DFT results

| formula | space group | functional | result |
|---|---|---|---|
| Ti2Ni-type Hf2Co | - | DFT-r2SCAN | single-crystal elastic constant C11 218 GPa; single-crystal elastic constant C12 103 GPa; single-crystal elastic constant C44 54.6 GPa |
| tetragonal Al2Se5 | I4/m, #87 | r2SCAN+rVV10 | single-crystal elastic constant C16 -1.7 GPa |
| C24H26Cd2N4O10 | P-1 | r2SCAN+rVV10 | single-crystal elastic constant C44 5.6 GPa; single-crystal elastic constant C55 11.7 GPa; single-crystal elastic constant C66 16.7 GPa; single-crystal elastic constant C14 0.6 GPa; single-crystal elastic constant C15 -15.4 GPa; single-crystal elastic constant C16 2.2 GPa |
| Sc3Ru2 | I4/mmm | DFT-r2SCAN | single-crystal elastic constant C11 232 GPa; single-crystal elastic constant C12 60.7 GPa; single-crystal elastic constant C13 63.9 GPa; single-crystal elastic constant C33 123 GPa; single-crystal elastic constant C44 40.9 GPa; single-crystal elastic constant C66 39.8 GPa |